Compound & System & Functional & Smallest Wiberg bond order among the Hf–OH bonds & Maximum Hf–OH Wiberg bond index & Smallest Hf–O(water) Wiberg bond index (WBI) & Highest WBI among the Hf–H2O bonds \\
\hline
aqueous species Hf(OH)$_{3}$(H$_{2}$O)$_{4}$⁺ & spin singlet, pentagonal-bipyramidal coordination & ωB97M-V/SMD//B3LYP-D4 with no outer waters & 0.79 & 0.80 & 0.29 & 0.35 \\